Computed values

According to HSE12, the (100) surface plane of TiCoAl (Cmcm) (t_film = 7.7 Å) has an electronic density of states near the Fermi level (within about 0.2 eV) of 0.174 states/eV per atom.
At the hybrid DFT (HSE06) level, the (001) surface of Ti4CSb2 (I4/mmm) (21.0 Å film) shows an electronic density of states near the Fermi level (within about 0.2 eV) of 0.565 states/eV per atom.